First-principles data

## gaseous PCl, name: phosphorus monochloride
binary-encounter-Bethe (BEB) theory on G0W0 levels//ωB97X-D3(BJ) results
remark: not checked against measurements
Maxwellian-averaged ionization rate coefficient at an electron temperature of 2 eV: 2.7e-16 m³/s
Maxwellian-averaged ionization rate coefficient at an electron temperature of 3 eV: 2e-15 m³/s
Maxwellian-averaged ionization rate coefficient at an electron temperature of 5 eV: 1.2e-14 m³/s
Maxwellian-averaged ionization rate coefficient at an electron temperature of 10 eV: 5.7e-14 m³/s

## β-Si3N4(0001) with 6.0 NH2 and 6.0 NH per nm², band of the C-H stretch of CH2 bonded to two C (the higher in wavenumber of 2 such; one mode per cell) at the reacting site after the step Ru(chd)(CO)3 → Ru(chd)(CO)2* + CO (chd = 1,3-cyclohexadiene), 1.5 nm² cell
rev-vdW-DF2 results
remark: not checked against measurements; the product may have lower forms
IR intensity per cell from the dynamic dipole normal to the surface: 8.9 km/mol

## cubic Al8SbAs7 in F-43m, substitutional Ag impurity at the Al site, an ordered alloy, on the 16e site with 4 As neighbours at a mean 2.48 Å
DD-RSH-CAM results
highest thermodynamically stable charge state: 0.00 e
lower limit of the stable charge states: -2 e

## monoclinic (P21/c) ZrO2 with Ce on 12.5% of the cation sites, with the dopants filling adjacent cation planes in turn, normal to the polar phase's a axis, stress-free, Zr28Ce4O64 cell
LDA results
mean static relative permittivity at constant strain: 21.1
smallest principal value of εr^S (static): 17.5
intermediate principal static dielectric constant (strain-clamped): 21.8
maximum principal static dielectric constant, strain-clamped: 23.9